* rhombohedral LuGa2AlO6 [R3]: PBEsol (remark: doubtful) calculated minimum direct band gap 3.488 eV
* ordered W0.5Mo0.5Se2, two-dimensional (2D) nanosheet: revTPSS calculated Eg 1.48 eV
* cristobalite-type boron arsenate [I-4], uniaxial strain ∥ [110]: +3%: PW91 calculated Eg 4.32 eV
* rhombohedral Pb2ZrRuO6 [R3m]: PBEsol formation energy -1.81 eV per atom
* orthorhombic ordered AlAs0.75Sb0.25 [Pmm2], -0.8% isotropic strain within the (100) plane: PBE lowest q = 0 optical phonon frequency ν_opt (minus sign if imaginary) 67.01 1/cm
* orthorhombic NiSBr [Pmmn]: PBEsol average DOS within approximately ±0.2 eV of the Fermi level 0.567 states/eV per atom
* rhombohedral PbSnBr4 [R-3m]: LDA stiffness matrix element C33 24.79 GPa, stiffness matrix element C44 9.49 GPa, νH 0.314
* rhombohedral ScYAl2O6 [R32]: RPBE calculated minimum direct band gap 4.033 eV
* rhombohedral Li2Sr6SbAsO12 [R-3], -1.6% isotropic strain within the (11-20) plane: r2SCAN+SOC electron effective mass 0.46 m_e
* trigonal ordered Cd0.5Zn0.5S [P3m1], uniaxial strain ∥ [11-20]: +3%: PW91 electron effective mass 0.14 m_e
* rhombohedral K4CdAsP [R3m]: PBEsol formation energy -0.37 eV per atom
* HfSi [Cmmm]: WC average DOS within approximately ±0.2 eV of the Fermi level 0.428 states/eV per atom, mean carrier speed at the Fermi energy 5.150 10⁵ m/s